First-principles data

We ran LDA on AuFeMn₂O₄ (Pmmm) and found that its magnetization M is 1.32 μB per atom.
When ordered NiSe₀.₅Te₀.₅ (P3̄m1) (at the lattice parameters of Cr₂SeTe) is calculated with GGA-PBEsol, the magnetization M is 0.05 μB per atom.